Simulation summary

formula & system & theory & remark & mean energy of the minority-spin Ti d level in the conduction band (above the valence band edge) [eV] & bottom of the minority-spin Ti d level in the conduction band (above the valence band edge) [eV] & top of the minority-spin Ti d level in the conduction band (above the valence band edge) [eV] & filling of the minority-spin Ti d level in the conduction band [%] & share on Ti of the minority-spin Ti d level in the conduction band [%] \\
\hline
R3m-phase InGaZnO$_4$ doped on the In site at Ti/(Ti + In) = 25 at.% (3.1×10²¹ Ti atoms/cm³) & Ga/Zn layer-ordered crystal, periodic neutral dopants, pristine r2SCAN cell, no SOC & TASK on r2SCAN geometries & not checked against measurements; dopant states pin the Fermi level, so the carrier count is an estimate & 5.90 & 4.79 & 7.81 & 0.0 & 63 \\
ZnO (P63mc) with Ti on 6.25% of the Zn sites (2.6×10²¹ cm⁻³) & periodic array of neutral dopants, at the undoped r2SCAN lattice, no spin-orbit coupling & LAK on r2SCAN geometries & not checked against measurements; dopant states pin the Fermi level, so the carrier count is an estimate & 5.00 & 4.56 & 5.52 & 0.0 & 70 \\